Simulation summary

[r2SCAN] Ge1 N8 Pb1 Si4 in I-4, #82: theoretical band gap = 2.24 eV
[LDA] F6 Mo1 Pb1 in R-3m, #166: theoretical band gap = 0.00 eV